PBEsol gives the band of the bend of CH bonded to two C and Hf (the 6th highest in wavenumber of 6 such; 3 modes per cell) at the reacting site before the step O-Hf(C5H5)(NMe2)(OH)* + H2O → O-Hf(C5H5)(OH)2* + HNMe2 (earlier: HfCp(NMe2)3 binds at O-H and loses NMe2 as HNMe2, then H2O replaces the grafted group's NMe2 with OH, releasing HNMe2) on α-cristobalite SiO2(101) with 4.9 single silanols per nm² (1.6 nm² cell) (remark: such values missed their lab check in r2SCAN+rVV10) a harmonic wavenumber (intensity-weighted mean) of 793 cm-1.